Within r²SCAN, a Ga atom (bonded to 4 O; 3.72 Å from the defect) at an O vacancy holding two H (charge +2; as one H on metal and a hydroxyl; the missing O was bonded to 1 In, 1 Ga and 1 Zn; nearest metals Zn at 1.9 Å, Ga at 2.1 Å, In at 2.9 Å, Ga at 3.3 Å and Ga at 3.3 Å) in amorphous In-Ga-Zn-O (In:Ga:Zn = 1:2:1) (remark: such values missed their lab check; a learned potential made the glass) is found to have a ⁷¹Ga C_Q of -12.7 MHz and an asymmetry parameter of the nuclear quadrupole interaction of 0.64.